First-principles data

RPBE on rescaled r2SCAN geometries predicts that a free-standing 1.9 nm thick (10-10) film of Pd2Al3 (P-3m1) (16 atomic layers, both faces Al-terminated, 300 K, current along [1-210]) (remark: not checked against measurements) has a ballistic conductance per unit width of 11.2 G₀/nm, a ballistic conductance normalised to cross-sectional area of 0.451 ×10¹⁵ S/m², a per-area ballistic conductance ratio (G/A)/(G/A)_bulk of 0.827 and a CRTA conductivity divided by the bulk value at identical τ of 0.721.
PBEsol on rescaled r2SCAN geometries gives a freestanding 0.84 nm thick membrane with (001) surface orientation, made of orthorhombic NiSi (nickel monosilicide) (Pnma, orthorhombic) (12 atomic planes, Si termination top and bottom, bulk-truncated d12(Si–Ni) = 0.59 Å, 300 K, I ∥ [100]) (remark: not checked against measurements; run without spin, though it may be magnetic) a ballistic conductance per width G/W at +0.1 eV relative to the Fermi level of 5.60 G₀/nm.
PBEsol on rescaled r2SCAN geometries predicts that a freestanding 1.24 nm thick membrane with (010) surface orientation, made of orthorhombic TiSi2 (titanium disilicide) (Fddd, orthorhombic) (j ∥ [100], 300 K, a < b < c setting, 18 layers of atoms, top and bottom cleaved 0.72 Å beyond the next Ti layer to expose Si, top covered with an ordered array of 4.9 F adatoms per nm²) (remark: not checked against measurements) has a ballistic conductance per unit width of 7.06 G₀/nm, a ballistic conductance normalised to cross-sectional area of 0.445 ×10¹⁵ S/m², a per-area ballistic conductance ratio (G/A)/(G/A)_bulk of 0.662, a CRTA conductivity divided by the bulk value at identical τ of 0.425 and a G_bal/G_bal,clean along the same crystal direction of 0.753.
RPBE on rescaled r2SCAN geometries predicts that a freestanding 3.66 nm thick membrane with (001) surface orientation, made of tetragonal Al3Zr (zirconium trialuminide) (I4/mmm, tetragonal) (D0₂₃, 25 layers, double-sided Al termination with the cleavage plane 2.14 Å above the next Al/Zr layer, 300 K, conduction along [110]) (remark: not checked against measurements) has a ballistic conductance per unit width of 21.1 G₀/nm, a ballistic conductance normalised to cross-sectional area of 0.441 ×10¹⁵ S/m², a per-area ballistic conductance ratio (G/A)/(G/A)_bulk of 1.04 and a CRTA conductivity divided by the bulk value at identical τ of 0.962.
r2SCAN meta-GGA predicts that a freestanding 0.38 nm thick membrane with (111) surface orientation, made of cubic TaN (tantalum nitride) (Fm-3m, cubic) (3 atomic layers thick, Ta-terminated top and bottom, current in the [10-1] direction at 300 K) (remark: not checked against measurements) has a ballistic conductance per width G/W at -0.2 eV relative to the Fermi level of 5.05 G₀/nm, a ballistic conductance per width G/W at -0.1 eV relative to the Fermi level of 5.35 G₀/nm, a ballistic conductance per width G/W at +0.1 eV relative to the Fermi level of 5.82 G₀/nm and a ballistic conductance per width G/W at +0.2 eV relative to the Fermi level of 6.04 G₀/nm.
PBEsol on rescaled r2SCAN geometries predicts that a freestanding 1.76 nm thick membrane with (0001) surface orientation, made of hexagonal NbSi2 (niobium disilicide) (P6222, hexagonal) (8-layer slab at 300 K, current in the [11-20] direction) (remark: not checked against measurements) has a ballistic conductance per width G/W at -0.2 eV relative to the Fermi level of 9.21 G₀/nm, a ballistic conductance per width G/W at -0.1 eV relative to the Fermi level of 9.24 G₀/nm, a ballistic conductance per width G/W at +0.1 eV relative to the Fermi level of 9.92 G₀/nm and a ballistic conductance per width G/W at +0.2 eV relative to the Fermi level of 9.34 G₀/nm.
PBEsol + non-self-consistent spin-orbit coupling on rescaled r2SCAN geometries predicts that a freestanding 0.46 nm thick membrane with (111) surface orientation, made of cubic Mo (molybdenum) (Im-3m, cubic) (5-layer slab at 300 K, current in the [10-1] direction) (remark: not checked against measurements; very sensitive to the Fermi level) has a ballistic conductance per width G/W at +0.1 eV relative to the Fermi level of 1.06 G₀/nm.
PBEsol on rescaled r2SCAN geometries predicts that a freestanding 1.35 nm thick membrane with (100) surface orientation, made of cubic HfN (hafnium nitride) (Fm-3m, cubic) (6-layer slab at 300 K, current in the [011] direction) (remark: not checked against measurements) has a ballistic conductance per unit width of 16.1 G₀/nm, a ballistic conductance normalised to cross-sectional area of 0.926 ×10¹⁵ S/m², a per-area ballistic conductance ratio (G/A)/(G/A)_bulk of 0.792 and a CRTA conductivity divided by the bulk value at identical τ of 0.731.
RPBE on rescaled r2SCAN geometries predicts that a freestanding 0.42 nm thick membrane with (110) surface orientation, made of cubic Al1 Os1 (Pm-3m, cubic) (2-layer slab at 300 K, current in the [1-10] direction) (remark: not checked against measurements) has a ballistic conductance per width G/W at -0.2 eV relative to the Fermi level of 6.97 G₀/nm, a ballistic conductance per width G/W at -0.1 eV relative to the Fermi level of 7.05 G₀/nm, a ballistic conductance per width G/W at +0.1 eV relative to the Fermi level of 7.35 G₀/nm and a ballistic conductance per width G/W at +0.2 eV relative to the Fermi level of 7.24 G₀/nm.
RPBE on rescaled r2SCAN geometries gives a freestanding 0.67 nm thick membrane with (100) surface orientation, made of tetragonal NbP (niobium phosphide) (I41md, tetragonal) (slab of 4 atomic layers, ordered N adlayer (2.6 atoms/nm²) on the top surface, 300 K, transport along [010]) (remark: not checked against measurements; functionals differ widely on its moments) a ballistic conductance per unit width of 3.67 G₀/nm, a ballistic conductance normalised to cross-sectional area of 0.422 ×10¹⁵ S/m², a per-area ballistic conductance ratio (G/A)/(G/A)_bulk of 6.80, a CRTA conductivity divided by the bulk value at identical τ of 3.00 and a G_bal/G_bal,clean along the same crystal direction of 0.897.
PBEsol on rescaled r2SCAN geometries gives a freestanding 1.25 nm thick membrane with (110) surface orientation, made of cubic PtAl2 (platinum dialuminide) (Fm-3m, cubic) (6-layer slab at 300 K, current in the [001] direction) (remark: not checked against measurements) a ballistic conductance per unit width of 12.3 G₀/nm, a ballistic conductance normalised to cross-sectional area of 0.763 ×10¹⁵ S/m², a per-area ballistic conductance ratio (G/A)/(G/A)_bulk of 0.828 and a CRTA conductivity divided by the bulk value at identical τ of 0.640.
PBEsol on rescaled r2SCAN geometries predicts that a freestanding 0.67 nm thick membrane with (101) surface orientation, made of tetragonal Al3 Os2 (I4/mmm, tetragonal) (atomic layers: 11, termination: Al on both faces, as-cut spacing to next Al layer: 0.59 Å, temperature: 300 K, transport direction: [1-1-1]) (remark: not checked against measurements) has a ballistic conductance per unit width of 3.89 G₀/nm, a ballistic conductance normalised to cross-sectional area of 0.452 ×10¹⁵ S/m², a per-area ballistic conductance ratio (G/A)/(G/A)_bulk of 1.46 and a CRTA conductivity divided by the bulk value at identical τ of 1.35.
PBEsol on rescaled r2SCAN geometries predicts that a freestanding 0.72 nm thick membrane with (10-10) surface orientation, made of hexagonal Re (rhenium) (P63/mmc, hexagonal) (6 atomic planes, top and bottom Re-terminated and truncated 0.80 Å above the next plane, [0001] transport at 300 K) (remark: not checked against measurements) has a ballistic conductance per width G/W at -0.2 eV relative to the Fermi level of 12.2 G₀/nm, a ballistic conductance per width G/W at -0.1 eV relative to the Fermi level of 10.9 G₀/nm, a ballistic conductance per width G/W at +0.1 eV relative to the Fermi level of 8.78 G₀/nm and a ballistic conductance per width G/W at +0.2 eV relative to the Fermi level of 8.39 G₀/nm.